Relaxed structures from a DFT study of a regular Si-Si bond near the interface of SiO2 on Si(001) (model 3)

They can include metastable forms and reference structures, such as a clean host or a free molecule. Learned potentials proposed many of the starting structures, and made any amorphous part.

A reaction's end (ClH7O69Si133), relaxed in r2SCAN:
210
Lattice="10.8886 0 0 0 10.8886 0 0.5359 0.1607 30.0152" pbc="T T T"
O 2.828 8.19 0.143
O 8.335 2.704 0.235
Si 4.403 4.106 0.622
Si 1.67 7.1 0.593
Si 3.947 9.312 0.616
Si 1.297 1.281 0.702
Si 9.155 9.094 0.737
Si 7.262 1.561 0.754
Si 9.448 3.774 0.824
Si 7.467 7.376 0.759
Si 2.831 5.412 1.84
Si 5.594 8.21 1.933
Si 2.848 0.036 1.956
Si 5.691 2.773 2.039
Si 8.34 5.519 1.96
Si 0.109 8.208 1.96
Si 8.317 10.846 2.081
Si 0.063 2.619 2.164
Si 4.247 1.387 3.315
Si 1.506 4.088 3.313
Si 4.239 6.763 3.252
Si 1.477 9.57 3.335
Si 7 4.163 3.387
Si 9.734 6.79 3.367
Si 6.862 9.567 3.397
Si 9.649 1.267 3.505
Si 2.876 8.159 4.626
Si 2.879 2.742 4.681
Si 8.315 2.741 4.747
Si 0.185 5.437 4.728
Si 5.579 5.472 4.711
Si 8.303 8.171 4.68
Si 5.557 0.046 4.751
Si 0.169 10.852 4.804
Si 1.528 1.381 6.081
Si 6.939 1.397 6.1
Si 4.233 4.099 6.066
Si 9.704 4.08 6.088
Si 1.544 6.819 6.055
Si 6.954 6.827 6.071
Si 4.204 9.523 6.051
Si 9.657 9.499 6.099
Si 5.588 2.755 7.445
Si 8.324 5.448 7.418
Si 2.889 5.465 7.438
Si 0.158 8.15 7.426
Si 5.587 8.191 7.427
Si 2.873 10.895 7.426
Si 8.317 10.906 7.438
Si 0.167 2.726 7.455
Si 4.225 1.386 8.779
Si 9.682 1.37 8.818
Si 1.533 4.091 8.799
Si 6.97 4.1 8.801
Si 4.251 6.823 8.814
Si 9.693 6.791 8.784
Si 1.514 9.527 8.779
Si 6.945 9.557 8.793
Si 11.055 5.437 10.148
Si 8.315 8.159 10.112
Si 5.583 10.941 10.135
Si 11.066 10.887 10.146
Si 8.315 2.74 10.183
Si 2.903 2.75 10.169
Si 5.624 5.457 10.168
Si 2.876 8.193 10.165
Si 1.552 1.36 11.504
Si 6.897 1.41 11.536
Si 9.698 4.105 11.535
Si 1.535 6.779 11.511
Si 6.983 6.821 11.526
Si 9.681 9.508 11.452
Si 4.243 9.592 11.503
Si 4.277 4.106 11.552
Si 11.096 2.729 12.84
Si 10.998 8.11 12.813
Si 5.612 8.226 12.822
Si 8.259 10.836 12.752
Si 2.934 0.071 12.919
Si 2.942 5.481 12.91
Si 8.341 5.467 12.92
Si 5.58 2.77 13.002
Si 9.549 1.384 14.022
Si 1.555 9.419 14.071
Si 1.607 4.048 14.224
Si 6.953 9.548 14.213
Si 6.976 4.177 14.346
Si 9.719 6.795 14.315
Si 4.285 6.948 14.251
Si 4.271 1.381 14.431
Si 11.063 10.918 15.115
Si 8.369 2.7 15.56
Si 11.138 5.385 15.565
Si 8.242 8.137 15.601
Si 2.854 8.254 15.62
Si 5.749 5.76 15.662
Si 5.607 10.773 15.677
Si 3.06 2.954 15.786
O 1.05 0.974 16.072
H 10.493 10.048 16.337
Si 10.102 3.691 16.785
Si 7.213 1.14 16.88
Si 4.19 4.644 16.886
Si 1.761 6.586 16.9
H 3.409 0.293 17.049
Si 9.165 9.593 17.088
Si 3.843 9.757 17.118
Si 0.792 2.051 17.273
O 2.308 2.645 17.278
Si 6.879 7.135 17.259
O 2.994 5.639 17.429
O 8.366 10.945 17.432
H 9.679 4.098 18.134
O 6.676 1.985 18.175
O 4.962 4.024 18.174
O 0.925 7.099 18.195
Si 5.366 8.585 18.405
O 9.824 8.914 18.386
O 11.127 1.214 18.541
Si 6.254 3.378 18.886
O 7.503 4.422 18.907
Cl 2.474 9.603 18.892
O 9.496 6.362 19.039
Si 10.552 7.592 19.046
Si 7.91 5.988 19.154
O 6.036 9.824 19.287
O 4.866 7.492 19.546
Si 10.844 1.23 20.137
O 5.802 3.079 20.39
O 9.248 1.164 20.484
O 10.994 8.075 20.521
O 0.602 2.601 20.666
O 7.617 6.297 20.73
O 4.615 0.765 20.775
Si 5.619 10.393 20.756
O 0.594 10.787 20.805
O 3.203 2.937 21.015
Si 4.548 7.654 21.133
Si 4.664 2.312 21.241
O 1.548 4.952 21.39
O 3.018 7.229 21.436
Si 10.87 9.421 21.425
O 6.977 10.915 21.445
Si 8.549 0.242 21.639
Si 1.727 3.331 21.56
O 4.899 9.182 21.562
O 9.279 9.683 21.647
O 5.462 6.674 22.038
Si 6.951 6.085 22.195
Si 2.31 6.058 22.294
O 6.939 4.521 22.637
O 5.156 2.498 22.777
O 0.73 9.175 22.827
O 8.765 0.96 23.066
O 1.458 2.82 23.066
O 3.443 5.22 23.097
O 1.344 6.696 23.415
O 7.69 6.923 23.371
Si 6.164 3.466 23.602
H 1.925 3.226 23.804
Si 0.644 8.039 23.967
O 10.006 7.686 24.263
O 7.176 2.53 24.445
Si 8.084 1.191 24.504
Si 3.893 5.105 24.633
O 5.306 4.336 24.667
Si 8.563 7.176 24.706
O 7.191 10.772 24.908
O 2.718 4.199 25.3
O 4.027 6.56 25.314
O 1.329 8.572 25.313
O 9.297 1.428 25.548
O 8.701 5.774 25.524
O 7.945 8.33 25.673
O 5.431 8.813 25.71
H 2.815 10.562 25.817
Si 6.881 9.53 25.911
O 0.748 2.676 26.169
Si 4.536 7.643 26.407
Si 2.139 9.414 26.428
Si 2.03 3.555 26.609
Si 10.148 2.222 26.659
O 9.352 3.594 27.016
Si 8.967 5.173 27.003
O 3.248 8.385 27.055
O 3.125 2.608 27.323
O 5.305 4.136 27.416
O 6.932 10.163 27.411
O 5.4 6.816 27.513
O 1.64 4.773 27.588
O 1.115 9.962 27.56
O 5.38 1.432 27.73
O 10.188 6.021 27.686
O 10.353 1.178 27.89
O 7.609 5.357 27.853
Si 4.575 2.806 28.004
Si 6.021 5.436 28.094
Si 6.163 0.217 28.477
Si 0.586 5.525 28.548
Si 11.032 10.756 28.576
O 9.927 9.723 29.173
O 1.383 6.727 29.281
H 7.715 7.3 29.342
O 5.109 10.181 29.292
O 7.227 0.916 29.469
O 4.42 3.099 29.594
O 10.923 4.448 29.611
H 2.346 2.371 29.707
O 5.752 5.359 29.699
O 0.953 0.323 29.898

A reaction's end (ClH7O69Si133), relaxed in r2SCAN:
210
Lattice="10.8886 0 0 0 10.8886 0 0.5359 0.1607 30.0152" pbc="T T T"
O 2.822 8.185 0.144
O 8.331 2.698 0.237
Si 4.393 4.1 0.636
Si 1.664 7.096 0.599
Si 3.942 9.307 0.618
Si 1.293 1.277 0.71
Si 9.148 9.089 0.744
Si 7.257 1.557 0.761
Si 9.444 3.768 0.827
Si 7.46 7.371 0.765
Si 2.82 5.406 1.848
Si 5.586 8.204 1.937
Si 2.844 0.03 1.961
Si 5.686 2.767 2.047
Si 8.335 5.513 1.962
Si 0.102 8.203 1.965
Si 8.309 10.841 2.087
Si 0.056 2.613 2.171
Si 4.241 1.382 3.321
Si 1.497 4.082 3.321
Si 4.231 6.757 3.256
Si 1.47 9.565 3.34
Si 6.996 4.159 3.392
Si 9.728 6.785 3.372
Si 6.853 9.561 3.402
Si 9.642 1.261 3.511
Si 2.868 8.151 4.631
Si 2.872 2.736 4.687
Si 0.176 5.431 4.734
Si 5.572 5.467 4.716
Si 8.294 8.165 4.684
Si 5.549 0.039 4.757
Si 8.307 2.735 4.753
Si 0.16 10.845 4.81
Si 1.52 1.374 6.086
Si 6.932 1.39 6.104
Si 4.226 4.093 6.071
Si 9.697 4.073 6.094
Si 1.536 6.813 6.061
Si 6.946 6.821 6.076
Si 4.194 9.516 6.054
Si 9.647 9.493 6.104
Si 5.581 2.747 7.449
Si 8.316 5.442 7.422
Si 2.881 5.458 7.443
Si 0.149 8.145 7.431
Si 5.579 8.186 7.43
Si 2.862 10.884 7.431
Si 8.305 10.898 7.446
Si 0.159 2.717 7.46
Si 4.22 1.373 8.78
Si 9.673 1.36 8.822
Si 1.524 4.083 8.804
Si 6.964 4.093 8.803
Si 4.24 6.821 8.815
Si 9.686 6.783 8.788
Si 1.499 9.523 8.789
Si 6.931 9.55 8.803
Si 8.309 8.154 10.113
Si 2.893 2.73 10.164
Si 8.311 2.734 10.184
Si 11.045 5.427 10.155
Si 5.617 5.455 10.163
Si 2.861 8.185 10.169
Si 5.567 10.932 10.151
Si 11.05 10.881 10.162
Si 1.539 1.359 11.515
Si 6.9 1.401 11.539
Si 4.267 4.093 11.529
Si 9.695 4.09 11.543
Si 1.523 6.773 11.517
Si 6.981 6.813 11.523
Si 9.667 9.495 11.469
Si 4.209 9.589 11.517
Si 10.99 8.097 12.83
Si 5.595 8.216 12.804
Si 8.268 10.848 12.773
Si 11.083 2.717 12.861
Si 2.93 5.449 12.89
Si 8.342 5.457 12.917
Si 2.874 10.931 12.946
Si 5.584 2.783 12.98
Si 9.624 1.32 14.064
Si 1.457 9.447 14.137
Si 1.588 4.056 14.239
Si 4.29 6.895 14.207
Si 6.957 9.513 14.192
Si 6.984 4.17 14.344
Si 9.692 6.792 14.323
Si 4.231 1.416 14.376
Si 10.897 10.754 15.39
Si 8.406 2.691 15.525
Si 2.842 8.19 15.537
Si 11.132 5.407 15.598
Si 8.279 8.181 15.626
Si 5.682 10.902 15.58
Si 5.768 5.764 15.658
Si 3.058 2.964 15.781
O 1.051 0.876 16.152
Si 10.125 3.666 16.786
Si 4.12 9.672 16.8
Si 7.291 1.16 16.9
Si 4.215 4.64 16.877
Si 1.797 6.59 16.926
Si 9.403 9.754 16.885
Si 0.815 2.016 17.277
O 2.339 2.602 17.274
Si 6.925 7.139 17.254
H 3.27 10.781 17.29
O 3.018 5.625 17.447
O 8.364 10.915 17.43
H 9.696 4.047 18.144
O 6.722 1.989 18.191
O 4.998 4.019 18.161
O 9.983 8.986 18.212
O 1.065 7.2 18.254
Si 5.418 8.581 18.389
O 11.175 1.248 18.607
Si 6.288 3.385 18.884
O 7.535 4.431 18.927
O 9.547 6.424 18.946
Si 10.584 7.678 18.965
Si 7.971 6.001 19.13
O 5.999 9.865 19.271
O 4.886 7.511 19.535
Cl 2.562 9.562 19.544
H 2.975 10.726 19.925
Si 10.794 1.321 20.175
O 5.795 3.061 20.376
O 9.192 1.267 20.48
O 10.924 8.162 20.473
O 0.557 2.687 20.709
O 7.726 6.291 20.726
O 4.551 0.757 20.777
Si 5.623 10.417 20.753
O 0.501 10.887 20.9
O 3.18 2.933 21.005
Si 4.616 7.655 21.135
Si 4.649 2.327 21.235
O 6.933 0.158 21.426
O 1.58 4.999 21.401
Si 10.778 9.472 21.418
O 3.089 7.242 21.46
Si 8.51 0.321 21.622
Si 1.723 3.38 21.578
O 4.99 9.176 21.585
O 9.182 9.734 21.591
O 5.537 6.654 22.001
Si 7.028 6.07 22.176
Si 2.351 6.09 22.313
O 6.977 4.505 22.626
O 5.149 2.516 22.766
O 0.619 9.188 22.819
O 8.765 0.981 23.067
O 1.475 2.867 23.086
O 3.466 5.232 23.114
O 1.384 6.75 23.415
O 7.755 6.907 23.36
Si 6.176 3.469 23.594
H 1.956 3.259 23.822
Si 0.647 8.069 23.976
O 7.164 2.519 24.446
O 10.046 7.648 24.36
Si 8.084 1.19 24.511
O 5.331 4.345 24.663
Si 3.913 5.104 24.652
Si 8.577 7.158 24.73
O 7.199 10.763 24.903
O 2.738 4.19 25.309
O 4.038 6.556 25.333
O 1.38 8.66 25.27
O 8.67 5.754 25.546
O 9.297 1.427 25.551
O 7.936 8.321 25.67
O 5.428 8.816 25.719
Si 6.881 9.527 25.914
H 2.866 10.605 25.9
O 0.747 2.678 26.17
Si 4.539 7.644 26.424
Si 2.162 9.441 26.446
Si 2.03 3.553 26.616
Si 10.149 2.217 26.666
O 9.348 3.583 27.029
Si 8.956 5.159 27.024
O 3.245 8.38 27.064
O 3.118 2.603 27.335
O 5.289 4.141 27.423
O 6.933 10.167 27.41
O 5.408 6.821 27.528
O 1.635 4.777 27.585
O 1.108 9.952 27.566
O 5.378 1.433 27.733
O 10.18 6.013 27.693
O 10.357 1.171 27.892
O 7.602 5.337 27.881
Si 4.57 2.804 28.014
Si 6.014 5.433 28.111
Si 6.159 0.215 28.481
Si 0.58 5.521 28.554
Si 11.029 10.75 28.585
O 9.921 9.719 29.179
O 1.377 6.722 29.285
H 7.708 7.299 29.346
O 5.105 10.174 29.29
O 7.221 0.913 29.473
O 4.417 3.093 29.603
O 10.921 4.437 29.611
H 2.339 2.367 29.715
O 5.736 5.357 29.713
O 0.952 0.318 29.904

A reaction's end (ClH7O69Si133), relaxed in r2SCAN:
210
Lattice="10.8886 0 0 0 10.8886 0 0.5359 0.1607 30.0152" pbc="T T T"
O 2.833 8.217 0.136
O 8.337 2.73 0.236
Si 4.425 4.121 0.621
Si 1.678 7.127 0.592
Si 3.953 9.339 0.61
Si 1.305 1.312 0.696
Si 9.166 9.113 0.74
Si 7.271 1.581 0.76
Si 9.445 3.8 0.831
Si 7.475 7.399 0.758
Si 2.843 5.433 1.826
Si 2.855 0.064 1.949
Si 5.601 8.237 1.926
Si 5.703 2.792 2.046
Si 8.344 5.545 1.965
Si 0.12 8.231 1.963
Si 8.329 10.868 2.08
Si 0.07 2.647 2.159
Si 4.246 6.789 3.24
Si 4.253 1.411 3.314
Si 1.515 4.115 3.304
Si 1.487 9.599 3.33
Si 7.007 4.189 3.389
Si 9.742 6.816 3.367
Si 6.869 9.592 3.393
Si 9.657 1.296 3.498
Si 2.885 8.184 4.617
Si 5.565 0.07 4.749
Si 2.886 2.771 4.673
Si 8.325 2.768 4.743
Si 0.196 5.463 4.723
Si 5.585 5.502 4.703
Si 8.311 8.199 4.676
Si 0.178 10.886 4.791
Si 1.554 6.849 6.048
Si 4.21 9.546 6.045
Si 1.533 1.411 6.071
Si 6.95 1.423 6.093
Si 4.24 4.128 6.055
Si 9.713 4.108 6.081
Si 6.96 6.853 6.062
Si 9.669 9.539 6.082
Si 8.33 0.045 7.432
Si 0.175 2.756 7.447
Si 5.598 2.786 7.429
Si 2.9 5.495 7.428
Si 8.331 5.478 7.407
Si 0.17 8.197 7.406
Si 5.597 8.216 7.42
Si 2.872 10.92 7.413
Si 4.232 1.411 8.75
Si 9.696 6.848 8.749
Si 9.692 1.401 8.811
Si 1.54 4.126 8.784
Si 6.977 4.129 8.79
Si 4.261 6.849 8.809
Si 1.522 9.559 8.782
Si 6.958 9.579 8.783
Si 5.587 0.078 10.103
Si 2.915 2.771 10.139
Si 11.065 5.513 10.096
Si 8.318 8.182 10.112
Si 11.065 10.916 10.15
Si 8.322 2.772 10.17
Si 5.636 5.486 10.164
Si 2.896 8.224 10.164
Si 1.575 1.39 11.485
Si 6.891 1.424 11.508
Si 4.28 4.123 11.526
Si 9.702 4.201 11.46
Si 1.541 6.821 11.499
Si 6.99 6.84 11.542
Si 9.67 9.537 11.458
Si 4.282 9.614 11.498
Si 0.227 2.849 12.713
Si 11.018 8.159 12.812
Si 8.238 10.87 12.754
Si 2.957 0.071 12.901
Si 2.955 5.504 12.878
Si 8.353 5.483 12.93
Si 5.633 8.248 12.855
Si 5.594 2.796 12.973
Si 9.582 1.524 13.823
Si 1.548 9.496 14.082
Si 1.61 4.081 14.173
Si 9.727 6.841 14.303
Si 4.289 6.936 14.253
Si 7.003 9.526 14.283
Si 4.28 1.409 14.398
Si 6.984 4.16 14.357
Si 10.925 0.1 14.967
Si 8.404 2.641 15.515
Si 11.143 5.415 15.514
Si 2.792 8.195 15.608
H 9.817 10.178 15.557
Si 3.038 2.961 15.725
Si 5.762 5.745 15.676
Si 8.341 8.149 15.72
Si 5.678 10.869 15.691
O 0.792 1.079 16.012
Si 10.059 3.76 16.716
Si 4.191 4.605 16.866
Si 4.11 9.598 16.917
Si 7.383 1.049 16.975
Si 1.726 6.525 16.963
Si 0.724 2.137 17.231
O 2.292 2.587 17.19
Si 6.988 7.014 17.308
Si 9.362 9.452 17.342
O 2.99 5.586 17.452
Cl 0.555 9.689 17.524
O 8.483 10.826 17.561
H 3.287 10.589 17.67
H 9.547 4.203 18.011
O 4.99 3.894 18.099
O 6.77 1.892 18.234
O 0.853 6.949 18.28
Si 5.444 8.445 18.43
O 11.15 1.448 18.611
O 9.332 8.46 18.663
Si 6.24 3.271 18.901
O 7.479 4.304 19.023
Si 7.946 5.845 19.238
Si 10.458 7.363 19.185
O 9.57 6.013 19.316
O 6.012 9.734 19.306
O 4.775 7.432 19.552
Si 10.834 1.209 20.168
O 5.706 2.99 20.379
O 9.235 1.078 20.479
O 11.04 7.984 20.563
O 0.61 10.683 20.648
O 7.531 6.299 20.749
O 4.594 0.67 20.807
Si 5.613 10.307 20.779
O 0.526 2.492 20.923
O 3.139 2.82 21.088
Si 4.503 7.579 21.152
Si 4.616 2.222 21.275
O 2.966 7.168 21.435
Si 10.899 9.37 21.398
O 1.511 4.872 21.468
O 6.978 10.81 21.464
Si 8.549 0.172 21.648
O 4.859 9.107 21.569
Si 1.7 3.258 21.703
O 9.319 9.636 21.671
O 5.403 6.61 22.073
Si 6.905 6.049 22.219
Si 2.267 6.014 22.329
O 6.915 4.476 22.626
O 5.152 2.432 22.794
O 0.782 9.182 22.803
O 8.757 0.924 23.058
O 3.416 5.199 23.129
O 1.516 2.802 23.236
O 1.313 6.686 23.439
O 7.634 6.894 23.394
Si 6.152 3.422 23.603
H 1.983 3.264 23.94
Si 0.624 8.053 23.951
O 9.963 7.736 24.181
O 7.183 2.509 24.445
Si 8.102 1.178 24.505
O 5.301 4.302 24.663
Si 3.905 5.102 24.653
Si 8.557 7.179 24.691
O 7.217 10.761 24.925
O 4.072 6.566 25.303
O 1.272 8.573 25.32
O 2.731 4.224 25.352
O 9.327 1.441 25.527
O 8.753 5.781 25.501
O 7.944 8.313 25.685
O 5.436 8.832 25.733
H 2.801 10.544 25.773
Si 6.896 9.527 25.931
O 0.761 2.696 26.209
Si 4.539 7.653 26.411
Si 2.12 9.414 26.412
Si 10.152 2.234 26.661
Si 2.046 3.564 26.654
O 9.346 3.602 27.01
Si 8.986 5.186 26.988
O 3.229 8.378 27.03
O 3.147 2.606 27.342
O 5.32 4.152 27.414
O 6.959 10.164 27.428
O 5.391 6.832 27.53
O 1.673 4.779 27.641
O 1.121 9.986 27.552
O 5.416 1.448 27.717
O 10.212 6.028 27.669
O 7.62 5.395 27.82
O 10.337 1.185 27.889
Si 4.604 2.815 28.006
Si 6.036 5.454 28.092
Si 6.181 0.231 28.479
Si 0.595 5.548 28.56
Si 11.037 10.774 28.574
O 9.943 9.734 29.176
O 1.378 6.763 29.284
H 7.732 7.32 29.339
O 5.111 10.204 29.282
O 7.236 0.93 29.477
O 4.455 3.104 29.596
O 10.915 4.481 29.619
H 2.358 2.408 29.71
O 5.786 5.365 29.699
O 0.966 0.355 29.885

A reaction's end (ClH7O69Si133), relaxed in HSE06:
210
Lattice="10.8886 0 0 0 10.8886 0 0.5359 0.1607 30.0152" pbc="T T T"
O 2.83 8.177 0.176
O 8.327 2.7 0.272
Si 4.404 4.106 0.648
Si 1.674 7.088 0.625
Si 3.947 9.3 0.646
Si 1.299 1.265 0.727
Si 7.257 1.554 0.784
Si 7.473 7.369 0.801
Si 9.16 9.092 0.767
Si 9.443 3.764 0.856
Si 2.835 5.407 1.871
Si 2.839 0.016 1.985
Si 8.339 5.508 1.994
Si 0.108 8.196 1.985
Si 5.593 8.2 1.962
Si 5.683 2.763 2.062
Si 8.312 10.838 2.107
Si 0.061 2.604 2.185
Si 4.238 1.376 3.335
Si 1.503 4.076 3.332
Si 4.237 6.756 3.278
Si 6.992 4.153 3.41
Si 9.732 6.782 3.391
Si 1.47 9.555 3.362
Si 6.857 9.559 3.418
Si 9.645 1.257 3.527
Si 2.869 8.145 4.646
Si 2.872 2.731 4.698
Si 0.182 5.425 4.744
Si 5.573 5.462 4.732
Si 8.296 8.162 4.694
Si 5.548 0.037 4.767
Si 8.307 2.731 4.762
Si 0.159 10.84 4.823
Si 1.52 1.37 6.094
Si 6.931 1.387 6.111
Si 4.224 4.088 6.08
Si 9.697 4.069 6.098
Si 1.538 6.807 6.07
Si 6.947 6.818 6.084
Si 4.194 9.513 6.062
Si 9.645 9.489 6.113
Si 8.317 5.438 7.423
Si 2.879 5.453 7.448
Si 0.147 8.139 7.432
Si 5.578 8.183 7.433
Si 2.861 10.88 7.434
Si 8.302 10.895 7.448
Si 0.156 2.714 7.462
Si 5.58 2.743 7.451
Si 4.218 1.369 8.777
Si 9.669 1.357 8.821
Si 1.521 4.079 8.803
Si 6.962 4.09 8.8
Si 4.237 6.818 8.814
Si 9.684 6.78 8.786
Si 1.495 9.519 8.785
Si 6.928 9.547 8.803
Si 11.041 5.426 10.149
Si 8.306 8.15 10.106
Si 5.564 10.93 10.146
Si 2.89 2.725 10.156
Si 8.305 2.729 10.179
Si 5.614 5.452 10.155
Si 2.856 8.181 10.162
Si 11.046 10.877 10.154
Si 1.535 1.354 11.502
Si 6.894 1.398 11.533
Si 4.263 4.089 11.515
Si 9.688 4.088 11.53
Si 1.518 6.771 11.509
Si 6.975 6.811 11.511
Si 9.662 9.492 11.458
Si 4.202 9.587 11.505
Si 11.077 2.714 12.838
Si 10.984 8.098 12.818
Si 5.587 8.213 12.786
Si 8.262 10.842 12.76
Si 2.927 5.445 12.873
Si 8.334 5.455 12.899
Si 2.868 10.928 12.931
Si 5.575 2.78 12.966
Si 9.622 1.319 14.04
Si 1.453 9.448 14.123
Si 1.579 4.053 14.211
Si 4.286 6.891 14.188
Si 6.943 9.509 14.174
Si 6.974 4.171 14.323
Si 9.679 6.793 14.301
Si 4.22 1.412 14.359
Si 10.883 10.752 15.37
Si 8.397 2.689 15.488
Si 2.839 8.185 15.515
Si 11.124 5.406 15.56
Si 5.76 5.763 15.64
Si 8.255 8.17 15.604
Si 5.669 10.897 15.562
Si 3.04 2.961 15.754
O 1.022 0.857 16.166
Si 10.112 3.672 16.741
Si 4.201 4.635 16.848
Si 4.114 9.662 16.786
Si 9.381 9.746 16.847
Si 7.284 1.162 16.867
Si 1.786 6.583 16.893
O 2.319 2.603 17.24
Si 6.91 7.134 17.245
Si 0.795 2.026 17.258
H 3.256 10.765 17.27
O 3.006 5.62 17.412
O 8.353 10.915 17.389
O 4.993 4.014 18.125
H 9.671 4.069 18.089
O 6.721 1.999 18.152
O 1.045 7.194 18.213
O 9.969 8.975 18.165
Si 5.409 8.579 18.385
O 11.154 1.306 18.609
Si 6.278 3.385 18.854
O 7.521 4.433 18.908
O 9.533 6.428 18.931
Si 10.572 7.68 18.93
Si 7.964 5.997 19.122
O 5.991 9.862 19.261
O 4.891 7.513 19.537
Cl 2.582 9.567 19.532
H 2.993 10.723 19.927
Si 10.792 1.343 20.179
O 5.78 3.059 20.343
O 10.919 8.179 20.428
O 9.197 1.288 20.503
O 0.561 2.693 20.735
O 7.73 6.273 20.72
Si 5.626 10.416 20.742
O 4.555 0.756 20.768
O 0.502 10.892 20.864
O 3.181 2.93 21.014
Si 4.629 7.659 21.136
Si 4.652 2.325 21.221
O 6.94 0.152 21.406
O 1.591 4.999 21.424
Si 10.78 9.479 21.382
O 3.107 7.236 21.465
Si 8.512 0.32 21.621
Si 1.732 3.381 21.597
O 4.994 9.182 21.579
O 9.188 9.74 21.566
O 5.561 6.674 22.004
Si 7.044 6.072 22.177
Si 2.36 6.099 22.325
O 6.97 4.514 22.635
O 5.166 2.513 22.744
O 0.62 9.191 22.78
O 8.753 0.95 23.079
O 1.491 2.865 23.102
O 3.469 5.246 23.134
O 1.389 6.772 23.412
O 7.788 6.898 23.356
Si 6.174 3.465 23.588
H 1.955 3.269 23.84
Si 0.654 8.097 23.958
O 7.165 2.517 24.434
O 10.058 7.685 24.363
Si 8.081 1.189 24.519
O 5.316 4.314 24.664
Si 3.914 5.098 24.667
Si 8.597 7.174 24.73
O 7.194 10.775 24.937
O 1.396 8.714 25.232
O 2.728 4.202 25.326
O 4.064 6.544 25.348
O 9.299 1.445 25.546
O 8.709 5.778 25.555
O 7.935 8.331 25.66
O 5.431 8.811 25.749
Si 6.881 9.53 25.935
H 2.884 10.625 25.939
O 0.753 2.675 26.19
Si 4.539 7.638 26.44
Si 2.162 9.453 26.444
Si 2.032 3.554 26.633
Si 10.15 2.22 26.669
O 9.357 3.592 27.029
Si 8.97 5.169 27.03
O 3.23 8.37 27.05
O 3.131 2.614 27.344
O 5.313 4.133 27.44
O 6.926 10.165 27.433
O 1.63 4.764 27.612
O 5.393 6.814 27.553
O 1.094 9.943 27.558
O 10.189 6.009 27.72
O 5.374 1.429 27.77
O 10.347 1.16 27.883
O 7.607 5.357 27.868
Si 4.577 2.808 28.032
Si 6.023 5.432 28.123
Si 6.16 0.212 28.509
Si 0.584 5.512 28.583
Si 11.029 10.748 28.584
O 9.934 9.722 29.205
O 1.39 6.703 29.317
O 5.115 10.172 29.326
H 7.726 7.286 29.385
O 7.222 0.911 29.498
O 4.41 3.113 29.613
O 10.916 4.44 29.643
O 5.76 5.349 29.725
H 2.382 2.361 29.76
O 0.967 0.332 29.885
